Computed values

transition-state theory on r2SCAN+rVV10 predicts that the reaction C4H7O* → C3H7* + CO* at a full inhibitor layer of butanoic acid (bound by nPrCOOH → C4H7O* + O* + ½ H2; 3.9 per nm²) on clean Mo(110) (surface cell area 1.54 nm²) (remark: this method missed its lab check on layers' densities and losses; faster ways of decomposing weren't searched; the product can fall back, so it assumes a further step that takes 1 s; the products may lie far above their lowest places) has a log10 of the net rate per site in s⁻¹, ignoring competing reactions (150 °C) of -16.1, a log10 of the net rate per site in s⁻¹, ignoring competing reactions (250 °C) of -13.0, a log10 of the net rate per site in s⁻¹, ignoring competing reactions (350 °C) of -10.9 and a log10 of the net rate per site in s⁻¹, ignoring competing reactions (450 °C) of -9.4.
transition-state theory on ωB97M-V//r2SCAN+rVV10 gives the reaction [C4H10O2Si]H* + HfCl4 → [C4H10O2Si]HfCl3* + HCl at a full inhibitor layer of butyltrihydroxysilane (bound by Si(nBu)(OH)3 + H* → SiC4H11O2* + H2O; 2.8 per nm²), less one molecule per cell, on a-SiO<sub>2</sub> with a surface OH coverage of 4.1 per nm² (lateral cell area 1.45 nm², under 10 Pa of gas) (remark: not checked against measurements; one patch of a glass that a learned potential made; the slab has a lower form; with estimated vibrations) a log10 of the net rate per site in s⁻¹, ignoring competing reactions (150 °C) of 3.6, a log10 of the net rate per site in s⁻¹, ignoring competing reactions (250 °C) of 4.1 and a log10 of the net rate per site in s⁻¹, ignoring competing reactions (350 °C) of 4.1.
transition-state theory on rev-vdW-DF2//r2SCAN+rVV10 gives the reaction [C2H5S]* + Hf(NMe2)4 → NMe2* + [C2H5S]Hf(NMe2)3 (Hf(NMe2)4 = tetrakis(dimethylamido)hafnium) at a full inhibitor layer of ethanethiol (bound by EtSH + OH* → C2H5S* + H2O; 3.3 per nm²) on a-HfO<sub>2</sub> with a surface OH coverage of 6.7 per nm² (lateral cell area 1.19 nm², under 10 Pa of gas) (remark: not checked against measurements; from a constrained structure, not a true saddle; in the adsorbed product the ligand only bridges to the surface; one patch of a glass that a learned potential made; the products lie above the transition state; with estimated vibrations) a log10 of the net rate per site in s⁻¹, ignoring competing reactions (150 °C) of -11.1, a log10 of the net rate per site in s⁻¹, ignoring competing reactions (250 °C) of -10.5 and a log10 of the net rate per site in s⁻¹, ignoring competing reactions (350 °C) of -10.0.
transition-state theory on rev-vdW-DF2//r2SCAN+rVV10 predicts that the reaction [C5H7O2]* + Ru(cymene)(chd) → [C5H7O2]Ru(cymene)* + chd (Ru(cymene)(chd) = (1,3-cyclohexadiene)(p-cymene)ruthenium) at a full inhibitor layer of acetylacetone (enol) (bound by Hacac + NH2* → C5H7O2* + NH3; 3.4 per nm²) on amorphous Si<sub>3</sub>N<sub>4</sub> with 4.3×10¹⁴ cm⁻² NH<sub>2</sub> and 4.3×10¹⁴ cm⁻² NH (lateral cell area 1.16 nm², under 10 Pa of gas) (remark: not checked against measurements; its edge-sharing tetrahedra may be unusually reactive; no saddle was found; one patch of a glass that a learned potential made; the products lie above the transition state; the slab has a lower form; with estimated vibrations) has a log10 of the net rate per site in s⁻¹, ignoring competing reactions (150 °C) of -24.6, a log10 of the net rate per site in s⁻¹, ignoring competing reactions (250 °C) of -19.9 and a log10 of the net rate per site in s⁻¹, ignoring competing reactions (350 °C) of -16.7.
transition-state theory on rev-vdW-DF2//r2SCAN+rVV10 gives the reaction RuO4 → RuO4* (between the inhibitors) at a full inhibitor layer of benzenethiol (bound by PhSH → C6H5S* + ½ H2; 5.4 per nm²), less one molecule per cell, on clean Cu(111) (lateral cell area 1.48 nm², under 10 Pa of gas) (remark: not checked against measurements; from a constrained structure, not a true saddle; the adsorbed precursor is ionized, so this holds only at about one per cell; the inhibitors move aside, over an unknown barrier; the top may be a constrained point on the way into the layer; with estimated vibrations) a log10 of the net rate per site in s⁻¹, ignoring competing reactions (150 °C) of -3.7, a log10 of the net rate per site in s⁻¹, ignoring competing reactions (250 °C) of -2.9 and a log10 of the net rate per site in s⁻¹, ignoring competing reactions (350 °C) of -2.3.
transition-state theory on ωB97M-V//r2SCAN+rVV10 predicts that the reaction Mo(CO)6 → Mo(CO)5* + CO at a full inhibitor layer of butyltrihydroxysilane (bound by Si(nBu)(OH)3 + OH* → SiC4H11O3* + H2O; 3.6 per nm²), less one molecule per cell, on a-Al<sub>2</sub>O<sub>3</sub> with a surface OH coverage of 7.2 per nm² (lateral cell area 1.11 nm², under 10 Pa of gas) (remark: not checked against measurements; one patch of a glass that a learned potential made; the slab has a lower form; with estimated vibrations) has a log10 of the net rate per site in s⁻¹, ignoring competing reactions (150 °C) of -19.1, a log10 of the net rate per site in s⁻¹, ignoring competing reactions (250 °C) of -15.4 and a log10 of the net rate per site in s⁻¹, ignoring competing reactions (350 °C) of -12.9.
transition-state theory on r2SCAN+rVV10 predicts that the reaction HfCl4 → HfCl3* + Cl* at a full inhibitor layer of butanethiol (bound by BuSH + OH* → C4H9S* + H2O; 5.7 per nm²), less one molecule per cell, on wurtzite CoO(0001) with 5.7 bridging OH per nm² (a model of cobalt's native oxide) (1.40 nm² cell, gas at 10 Pa) (remark: not checked against measurements; from a constrained structure, not a true saddle; in the adsorbed product the ligand only bridges to the surface; other bonds change too; the top may be a constrained point on the way into the layer; with estimated vibrations) has a log10 of the net rate per site in s⁻¹, ignoring competing reactions (150 °C) of -7.4, a log10 of the net rate per site in s⁻¹, ignoring competing reactions (250 °C) of -6.1 and a log10 of the net rate per site in s⁻¹, ignoring competing reactions (350 °C) of -5.2.
transition-state theory on HSE06-D3(BJ)//r2SCAN+rVV10 gives the reaction N-H* + Ru(C6H6)(chd) → N-Ru(chd)(C6H6·H)* (Ru(C6H6)(chd) = (benzene)(1,3-cyclohexadiene)ruthenium) on AlN(0001) with every outermost Al atom capped, 75% by NH<sub>2</sub> and 25% by NH<sub>3</sub> (lateral cell area 1.00 nm², under 10 Pa of gas) (remark: r2SCAN+rVV10 missed its lab check on sticking probabilities; a higher saddle may lie on the way; a lower path may exist; the polar slab has an unscreened field; the product can fall back, so it assumes a further step that takes 1 s; with estimated vibrations) a log10 of the net rate per site in s⁻¹, ignoring competing reactions (150 °C) of -41.2, a log10 of the net rate per site in s⁻¹, ignoring competing reactions (250 °C) of -36.2, a log10 of the net rate per site in s⁻¹, ignoring competing reactions (350 °C) of -32.8 and a log10 of the net rate per site in s⁻¹, ignoring competing reactions (450 °C) of -30.3.
transition-state theory on optB88-vdW//r2SCAN+rVV10 predicts that the reaction Mo(C6H6)2 → C12H11Mo* + H* (by C-H scission, on the surface's metal atoms) at a full inhibitor layer of aniline (bound by aniline → C6H6N* + ½ H2; 4.5 per nm²), less one molecule per cell, on bare TiN(100) (1.78 nm² cell, gas at 10 Pa) (remark: not checked against measurements; a structure isn't fully relaxed; assumes that the H is carried off; other bonds change too; with estimated vibrations) has a log10 of the net rate per site in s⁻¹, ignoring competing reactions (150 °C) of -1.6, a log10 of the net rate per site in s⁻¹, ignoring competing reactions (250 °C) of -1.0 and a log10 of the net rate per site in s⁻¹, ignoring competing reactions (350 °C) of -0.8.
transition-state theory on rev-vdW-DF2//r2SCAN+rVV10 gives the reaction Hf(MeCp)2Me2 → C14H19Hf* + H* (by C-H scission; Hf(MeCp)2Me2 = dimethylbis(methylcyclopentadienyl)hafnium) at a full inhibitor layer of aniline (bound by aniline → C6H6N* + ½ H2; 2.0 per nm²), less one molecule per cell, on bare W(110) (1.48 nm² cell, gas at 10 Pa) (remark: not checked against measurements; an unconfirmed saddle; with estimated vibrations) a log10 of the net rate per site in s⁻¹, ignoring competing reactions (150 °C) of 4.1, a log10 of the net rate per site in s⁻¹, ignoring competing reactions (250 °C) of 4.1 and a log10 of the net rate per site in s⁻¹, ignoring competing reactions (350 °C) of 4.0.
transition-state theory on rev-vdW-DF2//r2SCAN+rVV10 predicts that the reaction Ru(PhEt)(Et-chd) → Ru(PhEt)* + Et-chd* (Ru(PhEt)(Et-chd) = (1-ethyl-1,4-cyclohexadiene)(ethylbenzene)ruthenium) at a full inhibitor layer of butanethiol (bound by BuSH → C4H9S* + ½ H2; 5.7 per nm²), less one molecule per cell, on clean Ru(0001) (lateral cell area 1.57 nm², under 10 Pa of gas) (remark: not checked against measurements; from a constrained structure, not a true saddle; the final products' energy is unknown; with estimated vibrations) has a log10 of the net rate per site in s⁻¹, ignoring competing reactions (150 °C) of -55.4, a log10 of the net rate per site in s⁻¹, ignoring competing reactions (250 °C) of -44.8 and a log10 of the net rate per site in s⁻¹, ignoring competing reactions (350 °C) of -37.6.
transition-state theory on r2SCAN+rVV10 predicts that the reaction Si-H* + Hf(NEtMe)4 → Si-NEtMe* + HfH(NEtMe)3 (Hf(NEtMe)4 = tetrakis(ethylmethylamido)hafnium) on dimerized Si(100)-(2×1) surface saturated with one H atom per dimer atom (lateral cell area 1.18 nm², under 10 Pa of gas) (remark: this method missed its lab check on sticking probabilities; a higher saddle may lie on the way; an unconfirmed saddle; crowded by its periodic images; from a constrained structure, not a true saddle; with estimated vibrations) has a log10 of the net rate per site in s⁻¹, ignoring competing reactions (150 °C) of -8.4, a log10 of the net rate per site in s⁻¹, ignoring competing reactions (250 °C) of -7.7, a log10 of the net rate per site in s⁻¹, ignoring competing reactions (350 °C) of -7.2 and a log10 of the net rate per site in s⁻¹, ignoring competing reactions (450 °C) of -6.9.
transition-state theory on r2SCAN+rVV10 gives the reaction C3H9OSi* + H2 → C3H10OSi + H* at a full inhibitor layer of (dimethylamino)trimethylsilane (bound by SiMe3(NMe2) + H* → SiC3H9* + C2H7N; 2.8 per nm²) on model native oxide of Cu: Cu<sub>2</sub>O(100), bridging OH coverage 5.6 per nm² (lateral cell area 1.43 nm², under 10 Pa of gas) (remark: this method missed its lab check on layers' densities and losses; a higher saddle may lie on the way) a log10 of the net rate per site in s⁻¹, ignoring competing reactions (150 °C) of -8.0, a log10 of the net rate per site in s⁻¹, ignoring competing reactions (250 °C) of -5.9, a log10 of the net rate per site in s⁻¹, ignoring competing reactions (350 °C) of -4.5 and a log10 of the net rate per site in s⁻¹, ignoring competing reactions (450 °C) of -3.4.
transition-state theory on rev-vdW-DF2//r2SCAN+rVV10 predicts that the reaction C6H6N* + H2 → aniline + H* at a full inhibitor layer of aniline (bound by aniline + OH* → C6H6N* + H2O; 2.7 per nm²) on amorphous TiO2 with 4.1 OH per nm² (1.46 nm² cell, gas at 10 Pa) (remark: r2SCAN+rVV10 missed its lab check on layers' densities and losses; one patch of a glass that a learned potential made) has a log10 of the net rate per site in s⁻¹, ignoring competing reactions (150 °C) of -10.6, a log10 of the net rate per site in s⁻¹, ignoring competing reactions (250 °C) of -8.1, a log10 of the net rate per site in s⁻¹, ignoring competing reactions (350 °C) of -6.4 and a log10 of the net rate per site in s⁻¹, ignoring competing reactions (450 °C) of -5.2.
transition-state theory on r2SCAN+rVV10 gives the reaction [C6H5N]H* + MoO2Cl2 → [C6H5N]MoOCl2(OH)* at a full inhibitor layer of aniline (bound by aniline + OH* → C6H6N* + H2O; 3.9 per nm²) on amorphous Ta2O5 with 4.7 OH per nm² (1.27 nm² cell, gas at 10 Pa) (remark: not checked against measurements; one patch of a glass that a learned potential made; the product can fall back, so it assumes a further step that takes 1 s; the slab has a lower form; with estimated vibrations) a log10 of the net rate per site in s⁻¹, ignoring competing reactions (250 °C) of -18.2, a log10 of the net rate per site in s⁻¹, ignoring competing reactions (400 °C) of -17.4 and a log10 of the net rate per site in s⁻¹, ignoring competing reactions (550 °C) of -17.0.
transition-state theory on ωB97M-V//r2SCAN+rVV10 gives the reaction [C2H3O2]* + MoO2Cl2 → Cl* + [C2H3O2]MoO2Cl at a full inhibitor layer of acetic acid (bound by AcOH + OH* → C2H3O2* + H2O; 3.4 per nm²), less one molecule per cell, on native oxide of tungsten, modeled as amorphous WO<sub>3</sub> with 4.1 OH per nm² (lateral cell area 1.46 nm², under 10 Pa of gas) (remark: not checked against measurements; from a constrained structure, not a true saddle; one patch of a glass that a learned potential made; with estimated vibrations) a log10 of the net rate per site in s⁻¹, ignoring competing reactions (250 °C) of -12.1, a log10 of the net rate per site in s⁻¹, ignoring competing reactions (400 °C) of -9.5 and a log10 of the net rate per site in s⁻¹, ignoring competing reactions (550 °C) of -7.8.
transition-state theory on ωB97M-V//r2SCAN+rVV10 predicts that the reaction O-H* + HfCpCl3 → O-HfCl3* + CpH (HfCpCl3 = trichloro(cyclopentadienyl)hafnium) on m-ZrO<sub>2</sub>(-111) hydroxylated with 4.5 bridging OH nm⁻² (lateral cell area 1.33 nm², under 10 Pa of gas) (remark: r2SCAN+rVV10 missed its lab check on sticking probabilities; a higher saddle may lie on the way; includes a rearrangement of the surface) has a log10 of the net rate per site in s⁻¹, ignoring competing reactions (150 °C) of -1.4, a log10 of the net rate per site in s⁻¹, ignoring competing reactions (250 °C) of 1.4, a log10 of the net rate per site in s⁻¹, ignoring competing reactions (350 °C) of 3.3 and a log10 of the net rate per site in s⁻¹, ignoring competing reactions (450 °C) of 4.0.